First-principles data

bare monoclinic HfO2(001), Cl atom (bonded to Mo, and to Hf of the surface) of intact adsorbed MoO2Cl2, coverage 0.95 per nm²
functional: HSE06 ΔSCF on r2SCAN+rVV10 geometries
remark: its lab check passed, but had no case like this; the surface is metastable, as it has a lower form; partly dissociated, with a bond stretched by over 18%; at best metastable, as a reacted form is lower; a bond of the surface opens
core-level Cl 2p3/2 binding energy (from the vacuum level of the adsorbate-free surface, calibrated to one measured line): 203.85 eV

Ru(0001) slab with an ordered (2×2) overlayer of O adatoms in threefold hcp positions (¼ monolayer), Cl atom (bonded to Hf, and to 2 Ru of the surface) of intact adsorbed HfCl4, surface coverage 0.99 nm⁻²
functional: RPBE ΔSCF on r2SCAN+rVV10 geometries
remark: its lab check passed, but had no case like this
core-level Cl 2p3/2 binding energy (from the Fermi level, calibrated to one measured line): 198.81 eV

bare Si(100), with buckled dimers (p(2×2)), Cl atom (in Cl3Hf; bonded to Hf; one of 3 alike) of the adsorbed product of the step HfCl4 → HfCl3* + Cl*, coverage 0.85 per nm²
functional: PBEsol ΔSCF on r2SCAN+rVV10 geometries
remark: its lab check passed, but had no case like this; the product may have lower forms
core-level Cl 2p3/2 binding energy (from the vacuum level of the adsorbate-free surface, calibrated to one measured line): 203.55 eV

α-cristobalite SiO2(101) with 2.4 OSiMe3 and 2.4 OH per nm², Cl atom (bonded to Zr; accepting an H bond from O; one of 4 alike) of intact adsorbed ZrCl4, coverage 0.61 per nm²
functional: HSE06 ΔSCF on r2SCAN+rVV10 geometries
remark: its lab check passed, but had no case like this; one of several forms of this termination
core-level Cl 2p3/2 binding energy (from the vacuum level of the adsorbate-free surface, calibrated to one measured line): 204.04 eV

amorphous Al₂O₃ surface at a coverage of 7.2 OH per nm², Cl atom (bonded to Si; accepting an H bond from O) of intact adsorbed SiHCl3, surface coverage 0.90 nm⁻²
functional: r2SCAN ΔSCF on r2SCAN+rVV10 geometries
remark: its lab check passed, but had no case like this; one small patch, and a learned potential made the glass; the surface is metastable, as it has a lower form; at best metastable, as a reacted form is lower; a bond of the surface opens
core-level Cl 2p3/2 binding energy (from the vacuum level of the adsorbate-free surface, calibrated to one measured line): 203.65 eV

β-Si₃N₄(0001) slab terminated by 6.0 NH₂ and 6.0 NH per square nanometer of surface, Cl atom (in ClH4HfN2; bonded to Hf; accepting an H bond from N) of the adsorbed product of the step N-HfCl2(NH2)* + NH3 → N-HfCl(NH2)2* + HCl (earlier: HfCl4 binds at N-H and loses Cl as HCl, then NH3 replaces the grafted group's Cl with NH2, releasing HCl), surface coverage 0.67 nm⁻²
functional: PBEsol ΔSCF on r2SCAN+rVV10 geometries
remark: its lab check passed, but had no case like this; the product may have lower forms
core-level Cl 2p3/2 binding energy (from the vacuum level of the adsorbate-free surface, calibrated to one measured line): 201.74 eV

bare Ir(111) slab, Cl atom (bonded to Mo, and to Ir of the surface; Cl-Mo 2.57 Å, Cl-surface Ir 2.38 Å; one of 2 alike) of intact adsorbed MoOCl4, surface coverage 0.98 nm⁻²
functional: PBEsol ΔSCF on r2SCAN+rVV10 geometries
remark: its lab check passed, but had no case like this; partly dissociated, with a bond stretched by over 18%; at best metastable, as a reacted form is lower
core-level Cl 2p3/2 binding energy (from the Fermi level, calibrated to one measured line): 198.16 eV

bare Cu(111) slab, Cl atom (bonded to B) of intact adsorbed BCl2, surface coverage 1.14 nm⁻²
functional: r2SCAN ΔSCF on r2SCAN+rVV10 geometries
remark: its lab check passed, but had no case like this
core-level Cl 2p3/2 binding energy (from the Fermi level, calibrated to one measured line): 199.06 eV

bare Mo(110) slab, Cl atom (bonded to 3 Mo of the surface; one of 4 alike) of reacted MoCl5 (split into ClMo (on Mo) and 4 × Cl (on Mo)), surface coverage 0.89 nm⁻²
functional: RPBE ΔSCF on r2SCAN+rVV10 geometries
remark: its lab check passed, but had no case like this; other products may be lower
core-level Cl 2p3/2 binding energy (from the Fermi level, calibrated to one measured line): 199.39 eV